Formula; System; Theory; Remark; Work function [eV]
Zr₂TeS₂Se; 2D sheet, using the Sn₂TeS₂Se cell parameters; GGA-PBE; -; 5.06
NbSSe; 2D sheet; r²SCAN; doubtful; 5.81
Mo₂ReS₃Se₃; 2D sheet, biaxially strained in plane by +2%; PW91; doubtful; 4.16
WMoS₄; 2D sheet, uniaxial strain of +0.5% in the sheet plane, transverse to the shortest primitive vector; GGA-PBE; -; 5.79